a single Mo adatom on one layer of pseudomorphic Nb on W(110)
functional: r2SCAN+rVV10
remark: the added element's arrangement is assumed
d_min(adatom–Nb) at the saddle point of the lowest-energy hopping path: 2.43 Å
saddle-point height over the outermost atom of the clean surface, lowest-energy hopping path: 1.92 Å
atoms-in-molecules (AIM) charge at the saddle point of the minimum-barrier hop: -0.43 e
magnitude of the Hirshfeld atomic spin population N↑ − N↓ of the adatom at the easiest hop's saddle point: 1.07 Bohr magnetons

isolated Cu adatom on 2 ML of pseudomorphic Nb on Ta(110)
functional: r2SCAN+rVV10
remark: the added element's arrangement is assumed
d_min(adatom–Nb) at the saddle point of the lowest-energy hopping path: 2.53 Å
saddle-point height over the outermost atom of the clean surface, lowest-energy hopping path: 1.97 Å
atoms-in-molecules (AIM) charge at the saddle point of the minimum-barrier hop: -0.45 e
magnitude of the Hirshfeld atomic spin population N↑ − N↓ of the adatom at the easiest hop's saddle point: 0.00 Bohr magnetons

one adsorbed Ru atom on an Nb(100) substrate
functional: r2SCAN+rVV10
adatom–Nb bond length (shortest) at the most stable site: 2.55 Å
vertical distance above the outermost atom of the clean surface, at the minimum-energy site: 1.44 Å
Bader charge q in the most favorable site: -1.13 e
absolute Hirshfeld spin moment of the adatom at its most stable site: 0.00 Bohr magnetons

a single Cu adatom on two layers of pseudomorphic Nb on Mo(110)
functional: r2SCAN+rVV10
remark: the added element's arrangement is assumed
d_min(adatom–Nb) at the saddle point of the lowest-energy hopping path: 2.53 Å
saddle-point height over the outermost atom of the clean surface, lowest-energy hopping path: 2.06 Å
atoms-in-molecules (AIM) charge at the saddle point of the minimum-barrier hop: -0.39 e
magnitude of the Hirshfeld atomic spin population N↑ − N↓ of the adatom at the easiest hop's saddle point: 0.00 Bohr magnetons